{"compound": "Ru-substituting Sn at the [001] symmetric tilt Σ5 (310) grain boundary in CsCl-type RuAl", "system": "substitutional at the most open Ru site, one solute per 0.84 nm²", "method": "r2SCAN meta-GGA", "remark": "not checked against measurements", "solute segregation energy, referenced to a substitutional site in bulk RuAl (negative values favour segregation) [eV]": -0.87}
{"compound": "W_Al substitutional defect at the coincidence-site interface of RuAl(110) and cubic (3C) SiC(111) with Si termination", "system": "one impurity atom per 1.64 nm², near-coincidence match of 13:20 surface cells, in-plane rotation 16.1°, misfit accommodated by straining SiC 0.8% and -1.3%", "method": "DFT (PBEsol)", "remark": "not checked against measurements; an idealized interface, with no sites tried inside the SiC", "E_seg at the most stable segregation site, relative to a substitutional site in bulk RuAl (negative if bound) [eV]": 0.12}
{"compound": "substitutional W on Al sites at the RuAl(110)/TiN(111) interface (Ti-terminated TiN)", "system": "substituting on the most open Al site, one solute atom per 1.64 nm², matched at 13:21 surface cells, rotated by 11.3°, TiN strained by 1.7% and -1.2%", "method": "r2SCAN meta-GGA", "remark": "not checked against measurements; an idealized interface, with no sites tried inside the TiN", "solute segregation energy, referenced to a substitutional site in bulk RuAl (negative values favour segregation) [eV]": 0.58}